{"formula": "SiGe (F-43m) with O on 1.56% of the Si sites (3.7×10²⁰ cm⁻³)", "case": "ordered alloy, periodic array of neutral dopants, at the undoped r2SCAN lattice, site symmetry 3m, no spin-orbit coupling", "xc": "LAK on r²SCAN geometries", "remark": "not checked against measurements; another form is close in energy, and other methods may prefer it", "calculated in-gap impurity band centroid above the valence band edge [eV]": 0.85, "calculated in-gap impurity band minimum (energy above the VBM) [eV]": 0.60, "calculated in-gap impurity band maximum above the valence band edge [eV]": 0.98, "proportion of in-gap impurity band states occupied by electrons [%]": 0.0, "percentage oxygen character of the dopant-induced band in the gap [%]": 5, "in-gap IB weight on the NN atoms of O [%]": 46}
{"formula": "dimerized Ge(100)-(2×1) with one terminal Ge-Br bond per dimer atom", "case": "etch step (*Ge)2(*GeBr)GeBr + HF(g) → (*Ge)2GeBrF + *GeHBr (HF breaking the Ge-Ge dimer bond), simulation cell of 1.28 nm²", "xc": "r²SCAN+rVV10", "change in surface-normal dipole per cell at the TS vs. the pre-reaction surface (outward positive) [e Å]": -0.02, "partial atomic charge (Hirshfeld) of the reacting F in the transition structure [e]": -0.11, "partial atomic charge (Hirshfeld) of the reacting H in the transition structure [e]": 0.05, "change in outward dipole moment per cell from the initial surface to the adsorbed products [e Å]": -0.06}